Computed values

crystal	symmetry	case	functional	remark	result
GaAs	F-43m	Ge on As's site at the extrinsic stacking fault on (111), charge -1	HSE06 on r2SCAN geometries (VASP)	not checked against measurements; uncertain by about 0.005 eV from the potential step across the fault	dopant segregation energy at the site closest to the fault plane, taken from the side of the polar fault with the lower dopant energy, negative values meaning segregation is favored 0.010 eV; minimum segregation energy over sites near the planar fault, for the side of the polar fault on which the defect has the lower energy, negative if bound to the fault 0.006 eV
InGaZnO4	P2/m, monoclinic	zinc-on-gallium antisite defect paired with aluminum incorporated on the gallium sublattice (Zn_Ga–Al_Ga), Ga and Zn ordered in rows, charge 0, spin 1/2, about Cs symmetry, nucleus: Al with 5 O at 1.81 to 1.93 Å, part of the defect, 1.84 Å from the atom with the most spin	HSE06	the isotropic part lacks core polarization	a_iso(²⁷Al) -26.0 MHz; axial hyperfine coupling constant b of ²⁷Al with A∥ = a + 2b 1.00 MHz
substitutional fluorine impurity (F_O) in amorphous In-Ga-Zn-O of composition In:Ga:Zn = 2:1:2	-	O site coordinated by one Zn (1.88 Å), one Ga (2.07 Å) and two In (2.16, 2.34 Å) in the pristine host	HISS	a learned potential made the glass; not checked against measurements; one site in one model	(+/-) charge transition level below the CBM -0.22 eV
isolated GaN(0001) slab of 3 cation planes built from the P6_3mc wurtzite phase	-	2×2 supercell, 3 F⁻ adsorbed on the positive surface and as many H⁺ on the negative surface per 35 Å² cell	r2SCAN on r2SCAN+rVV10 geometries	not checked against measurements; sensitive to the arrangement of H	vacuum level step across the film (positive-polarization side minus negative-polarization side) 3.14 eV